Simulation summary

With DFT-HSE06, we obtain for Se on N's site in Si2CN4 (space group Aea2) (on the 8b site with 1 C neighbours at a mean 1.21 Å) a distance from the Se atom to its nearest neighbour, C (charge +1) of 1.75 Å, a displacement of the Se atom from the lattice site (charge +1) of 0.91 Å, a distance from the Se atom to its nearest neighbour, C (charge 0) of 1.89 Å, a displacement of the Se atom from the lattice site (charge 0) of 0.81 Å, a distance from the Se atom to its nearest neighbour, Si (charge -1) of 2.15 Å and a displacement of the Se atom from the lattice site (charge -1) of 0.94 Å.